ωB97M-V//ωB97X-D3(BJ) gives gaseous NiHBr (name: bromohydridonickel) a ground state multiplicity M of 3. ωB97M-V//ωB97X-D3(BJ) predicts that gaseous MoCp2(OH) (name: bis(cyclopentadienyl)(hydroxo)molybdenum) has a ground state multiplicity M of 2. ωB97M-V//ωB97X-D3(BJ) predicts that gaseous IrMe2⁺ (cation of: dimethyliridium) has a ground state multiplicity M of 3. ωB97M-V//ωB97X-D3(BJ) predicts that gaseous MoF2Cl2⁻ (anion of: dichlorodifluoromolybdenum) has a ground state multiplicity M of 4. ωB97M-V//ωB97X-D3(BJ) predicts that gaseous Mo(EtCp)(CO)2⁺ (rearranged, cation of: dicarbonyl(ethylcyclopentadienyl)molybdenum) (remark: a ground state's spin is unsure) has a ground state multiplicity M of 1. ωB97M-V//ωB97X-D3(BJ) gives gaseous AlMe(NEt2)⁺ (cation of: (diethylamido)(methyl)aluminium) a ground state multiplicity M of 1. ωB97M-V//ωB97X-D3(BJ) predicts that gaseous CoH (name: cobalt monohydride) has a ground state multiplicity M of 3. ωB97M-V//ωB97X-D3(BJ) predicts that gaseous W(CO)2⁻ (anion of: dicarbonyltungsten) (remark: spin-contaminated) has a ground state multiplicity M of 2. ωB97M-V//ωB97X-D3(BJ) gives gaseous CoH(chd) (name: (1,3-cyclohexadiene)hydridocobalt) a ground state multiplicity M of 3. ωB97M-V//ωB97X-D3(BJ) predicts that gaseous Mo(CO)2(PMe3)⁻ (anion of: dicarbonyl(trimethylphosphine)molybdenum) has a ground state multiplicity M of 2. ωB97M-V//ωB97X-D3(BJ) gives gaseous CoI(CO)3⁺ (cation of: tricarbonyliodocobalt) (remark: a ground state's spin is unsure) a ground state multiplicity M of 2. ωB97M-V//ωB97X-D3(BJ) predicts that gaseous Hf(NMe2)2(OMe)⁻ (anion of: bis(dimethylamido)(methoxo)hafnium) has a ground state multiplicity M of 1. ωB97M-V//ωB97X-D3(BJ) predicts that gaseous N(OH)⁺ (cation of: hydroxonitrogen) has a ground state multiplicity M of 2. ωB97M-V//ωB97X-D3(BJ) gives gaseous Ni(iPr-amd)⁻ (rearranged, anion of: (N,N'-diisopropylacetamidinato)nickel) (remark: spin-contaminated; lacks the spin-orbit correction) a ground state multiplicity M of 1. ωB97M-V//ωB97X-D3(BJ) predicts that gaseous InMe(Me-amd)⁻ (anion of: (N,N'-dimethylacetamidinato)(methyl)indium) has a ground state multiplicity M of 1. ωB97M-V//ωB97X-D3(BJ) gives gaseous Ru(OMe)3⁺ (cation of: trimethoxoruthenium) a ground state multiplicity M of 3. ωB97M-V//PBE0-D3(BJ) gives gaseous Mo(CH2CHCHCH2)3 an electronic ground-state spin multiplicity of 1. ωB97M-V//ωB97X-D3(BJ) gives gaseous PtI4⁺ (rearranged, cation of: platinum tetraiodide) a ground state multiplicity M of 2. ωB97M-V//ωB97X-D3(BJ) predicts that gaseous La(OMe)2⁻ (anion of: dimethoxolanthanum) has a ground state multiplicity M of 1. ωB97M-V//PBE0-D3(BJ) gives gaseous Ir(guan)3 (guan: N,N'-diisopropyl-2-dimethylamidoguanidinato) an electronic ground-state spin multiplicity of 1. ωB97M-V//ωB97X-D3(BJ) gives gaseous Nb(OEt) (name: ethoxoniobium) a ground state multiplicity M of 5. ωB97M-V//ωB97X-D3(BJ) predicts that gaseous CFI2⁺ (cation of: fluorodiiodomethyl radical) has a ground state multiplicity M of 1. ωB97M-V//ωB97X-D3(BJ) gives gaseous Fe(CO)3(PH3)⁻ (anion of: tricarbonyl(phosphine)iron) a ground state multiplicity M of 2. ωB97M-V//ωB97X-D3(BJ) predicts that gaseous Co(CO)3⁺ (cation of: tricarbonylcobalt) has a ground state multiplicity M of 3. ωB97M-V//ωB97X-D3(BJ) predicts that gaseous Mo(MeCp)(CO)(NO)⁺ (cation of: carbonyl(methylcyclopentadienyl)(nitrosyl)molybdenum) has a ground state multiplicity M of 2. ωB97M-V//ωB97X-D3(BJ) gives gaseous HfCl3(NH3)⁻ (anion of: amminetrichlorohafnium) a ground state multiplicity M of 1. ωB97M-V//ωB97X-D3(BJ) predicts that gaseous Mo(PhEt)(CO)2⁻ (anion of: dicarbonyl(ethylbenzene)molybdenum) has a ground state multiplicity M of 2. ωB97M-V//PBE0-D3(BJ) gives gaseous [AgCl]2 an electronic ground-state spin multiplicity of 1. ωB97M-V//ωB97X-D3(BJ) gives gaseous NClBr⁻ (in loosely held pieces, anion of: bromochloronitrogen) a ground state multiplicity M of 3. ωB97M-V//PBE0-D3(BJ) predicts that gaseous FeI2 has an electronic ground-state spin multiplicity of 5. ωB97M-V//ωB97X-D3(BJ) gives gaseous RuH2(CO)⁻ (anion of: carbonyldihydridoruthenium) a ground state multiplicity M of 2. ωB97M-V//PBE0-D3(BJ) gives gaseous Sn(triaz)2 (triaz: 1,3-diisopropyltriazenido) an electronic ground-state spin multiplicity of 1.